Computed values

| Compound | System | Functional | Remark | C 1s BE (vs. E$_{vac}$ of the adsorbate-free surface, one-point calibration to experiment) [eV] |
|---|---|---|---|---|
| amorphous SiO2 with 4.1 F per nm² | C atom (bonded to 3 H and N; one of 2 alike) of intact adsorbed HNMe2, coverage 0.69 per nm² | HSE06 ΔSCF on r2SCAN+rVV10 geometries | its lab check passed, but had no case like this; one small patch, and a learned potential made the glass; the surface is metastable, as it has a lower form | 292.38 |
| hydroxylated (001) surface of anatase TiO$_{2}$ with 4.7 terminal OH groups per nm² | C atom (in C6H18N3O3Ti; bonded to 3 H and N; one of 5 alike) of the adsorbed product of the step O-Ti(NMe2)3* + O3 → O-Ti(NMe2)2(NMeCH2-OOOH)* (earlier: Ti(NMe2)4 binds at O-H and loses NMe2 as HNMe2), coverage 0.78 per nm² | HSE06 ΔSCF on r2SCAN+rVV10 geometries | its lab check passed, but had no case like this; the real surface's full reconstruction is left out; the product may have lower forms | 290.99 |
| OH-terminated amorphous HfO$_{2}$ (6.7 OH nm⁻²) | C atom (in C4H10AlO; bonded to 3 H and C; one of 2 alike) of the adsorbed product of the step O-H* + AlMe2(OiPr) → O-AlMe(OiPr)* + CH4, coverage 0.84 per nm² | HSE06 ΔSCF on r2SCAN+rVV10 geometries | its lab check passed, but had no case like this; one small patch, and a learned potential made the glass; the product may have lower forms | 289.72 |